{"compound": "dysprosium silver selenide DyAgSe2", "space_group": "I41md", "system": "(112) slab", "method": "r2SCAN", "surface formation energy [J/m²]": 0.49}
{"compound": "sodium yttrium iodide NaYI4", "space_group": "P2/c", "system": "(100) slab", "method": "r2SCAN", "surface formation energy [J/m²]": 0.02}
{"compound": "C15 ZrCo2(110)", "method": "r2SCAN", "surface formation energy [J/m²]": 2.43}
{"compound": "ordered Mg0.5Zn0.5SiP2(103)", "space_group": "I-4", "method": "r2SCAN+rVV10", "remark": "may be polar", "surface formation energy [J/m²]": 1.17}
{"compound": "titanium niobium carbide TiNb2C3", "space_group": "C2/m", "system": "(131) slab", "method": "r2SCAN", "surface formation energy [J/m²]": 1.65}
{"compound": "Hf3Co8Cu", "space_group": "R3m", "system": "(11-26) surface", "method": "r2SCAN", "surface formation energy [J/m²]": 2.45}
{"compound": "lutetium bismuth aluminum oxide Lu7Bi8AlO32", "space_group": "C2", "system": "(10-1) slab", "method": "r2SCAN", "surface formation energy [J/m²]": 1.15}
{"compound": "NaSrYWO6", "space_group": "F-43m", "system": "(210) surface", "method": "r2SCAN", "remark": "perhaps lowered by a distortion", "surface formation energy [J/m²]": 1.22}
{"compound": "Cu16B15AsSe32(102)", "space_group": "I-4", "method": "r2SCAN", "remark": "may be polar", "surface formation energy [J/m²]": 0.27}
{"compound": "magnesium zirconium oxide MgZrO3", "space_group": "R3c", "system": "(11-20) slab", "method": "r2SCAN+rVV10", "surface formation energy [J/m²]": 1.87}
{"compound": "body-centered cubic Ag3PO4(110)", "method": "r2SCAN", "remark": "may be polar", "surface formation energy [J/m²]": 0.65}
{"compound": "intermetallic GdNi2Sn2(103)", "space_group": "P4/nmm", "method": "r2SCAN", "surface formation energy [J/m²]": 1.18}